rev-vdW-DF2 predicts that Rh(CH3C(O)CHC(CH2)O)(acac) adsorbed on Rh(100) (acac: acetylacetonate) has a nearest-neighbour distance from adsorbate Rh to surface Rh of 2.50 angstrom, a shortest adsorbate-to-substrate C–Rh bond distance of 2.12 angstrom, a shortest adsorbate-to-substrate O–Rh bond distance of 2.18 angstrom, a max. C-C bond length (adsorbate) of 1.51 angstrom, a max. Rh-O bond length (adsorbate) of 2.02 angstrom and a max. C-O bond length (adsorbate) of 1.36 angstrom.